First-principles data

Task: estimate the DFT-HSE06 result for Ba₂Al₃InO₈ (space group P3) (remark: doubtful: it includes the strain energy of another functional's geometry).
Answer: ΔH_mix relative to BaAl₂O₄ (P6322) and BaIn₂O₄ (P6322) 8.379 meV/atom